r2SCAN run on PdAu3 in I4/mmm finished: calculated band-gap energy = 0.00 eV